Computed values

Gd2Pd2Sn [P4/mbm] by PBE+U => highest spin magnetic moment among all atomic sites 6.940 μB